Ge3Sn in P21/m, (010) surface, 4.1 Å film, hydrogen-capped / r2SCAN / VBM depth below vacuum: 5.52 eV
wurtzite tin carbide, (11-20) slab, 5.3 Å film, hydrogen-capped / LDA / VBM depth below vacuum: 5.16 eV
chalcopyrite zinc tin arsenide, (110) slab, 8.3 Å film / WC / VBM depth below vacuum: 4.88 eV
Sr2Li2CTe in Pmn2_1, #31, (100) slab, 4.1 Å film / PBE+D3(BJ) / VBM depth below vacuum: 2.02 eV
AgBiS in Pnma, (010) surface, 6.6 Å film / PBE / VBM depth below vacuum: 4.83 eV
zinc-blende hafnium carbide, (110) slab, 7.1 Å film / PBEsol / VBM depth below vacuum: 3.38 eV
ordered W0.5Mo0.5Te2 in Pmmn, #59, sheet, 4 layers / rVV10 / VBM depth below vacuum: 4.84 eV
ilmenite-type lithium metaarsenate in R-3, #148, (11-20) slab, 9.6 Å film / PBE / VBM depth below vacuum: 7.44 eV
Cd2SeTe in P3m1, (11-20) surface, 6.7 Å film / PBEsol / VBM depth below vacuum: 5.62 eV
MgTe (magnesium telluride), (110) film, about 12 Å thick / PBEsol / VBM depth below vacuum: 4.75 eV
NaLiO8Cl2 in Amm2, (010) surface, 6.8 Å film / PBE / VBM depth below vacuum: 7.72 eV
BaS2 (barium disulfide) in C2/c, #15, (010) slab, 9.6 Å film / HSE06@PBE / VBM depth below vacuum: 5.02 eV
Sn3SeTe2 in P-3m1, #164, (10-10) slab, 15.1 Å film / PBEsol / VBM depth below vacuum: 4.27 eV
Al2GaPAs2 in P3m1, #156, (11-20) slab, 5.9 Å film / LDA / VBM depth below vacuum: 5.56 eV
AsN (arsenic nitride) in Cmc2_1, #36, sheet, 2 layers / RPBE / VBM depth below vacuum: 4.81 eV
ordered In0.5Ga0.5Se in R3m, #160, sheet, 1 layer / PBE+D3(BJ) (remark: doubtful) / VBM depth below vacuum: 6.05 eV